Computed values

orthorhombic BaRu2Ga5 (space group No. 71)
functional: GGA-PBEsol
volume: 19.1 Å³/atom